Calculated properties

compound, system, theory, remark, result
wurtzite Al0.67Sc0.33N with La on 8.33% of the cation sites, "(0001) film at -1% biaxial strain, one quasi-random Al28Sc16La4N48 cell", r2SCAN+rVV10, -, V per cation 24.25 Å3; c/a ratio 1.564; ū (cell-averaged internal parameter) 0.3914; mean in-plane stress (tensile positive) -2.6 GPa
polar orthorhombic (Pca21) ZrO2 with Cd on 6.25% of the cation sites and compensating vacancies on 3.12% of the O sites, "stress-free, one quasi-random Zr30Cd2O62 cell", r2SCAN+rVV10, -, V per cation 34.13 Å3; mean polar shift of the anions from ideal fluorite positions 0.274 Å
wurtzite GaN with Nd on 16.7% of the cation sites, "stress-free, one quasi-random Ga40Nd8N48 cell, lowest unconstrained path found for polarization reversal in 48 formula units", r2SCAN+rVV10, 4f levels left out, transition-state cell volume normalised by the number of cation sites 25.68 Å3; c/a (TS) 1.638; computed VBM–CBM gap (at the transition state) 1.8 eV
"tin-doped HfO2, monoclinic P21/c polymorph, 6.25% cation-site doping", "polar-phase (111) in-plane lattice, ε_∥ = 0%, this phase in its lowest-energy epitaxial orientation, single quasirandom Hf30Sn2O64 supercell", r2SCAN+rVV10, the monoclinic phase is strongly distorted, V per cation 34.91 Å3; mean in-plane stress (tensile positive) 2.1 GPa
wurtzite AlN alloyed with Sc at 41.7% of the cation sites, "(0001) growth plane, 0% biaxial strain, disorder represented by a single quasi-random Al28Sc20N48 supercell", r2SCAN+rVV10, -, V per cation 23.58 Å3; c/a ratio 1.504; ū (cell-averaged internal parameter) 0.4005; mean in-plane stress (tensile positive) 0.0 GPa
"tetragonal (P42/nmc) HfO2 doped with Y on 6.25% of the cation sites, with compensating vacancies on 1.56% and uncompensated vacancies on 3.12% of the O sites", "fully relaxed Hf30Y2O61 supercell, one special quasi-random structure", r2SCAN+rVV10, -, V per cation 33.00 Å3
"Pca21-phase HfO2 in which Zr fills adjacent cation planes normal to b in turn, on 25% of the cation sites", "lowest unconstrained ferroelectric switching pathway identified for 32 f.u., Hf24Zr8O64 supercell, zero external stress", r2SCAN+rVV10, -, transition-state cell volume normalised by the number of cation sites 33.04 Å3; computed VBM–CBM gap (at the transition state) 4.7 eV
wurtzite GaN with 8.33% Zn and 8.33% Si on the cation sublattice, "(0001) growth plane, +2% biaxial strain, disorder represented by a single quasi-random Ga40Zn4Si4N48 supercell", r2SCAN+rVV10, -, V per cation 23.00 Å3; c/a ratio 1.583; ū (cell-averaged internal parameter) 0.3814; mean in-plane stress (tensile positive) 8.2 GPa